Computed values

* KLi₃H₈N₄ (space group #82), same cell size and shape as AgLi₃H₈N₄: HSE06@PBE computed band gap 4.3 eV
* GaAlAsSb (space group #25): HSE06@PBE computed band gap 0.7 eV